Within r²SCAN+rVV10, Ag2TcBr4F2 [P-1] is found to have a valence-band hole effective mass at an angle of 15° to a of 1.3 m₀, an effective mass of holes at an angle of 2° to [111] of 1.7 m₀ and an effective mass of holes at an angle of 2° to [01−1] of 20 m₀.
Within DFT-r2SCAN, Cu3ZnF8 [P1] is found to have a hole effective mass mh* at 3° from [010] of 6.0 m₀ and an effective mass of holes at 8° to the bc-plane normal of 43 m₀.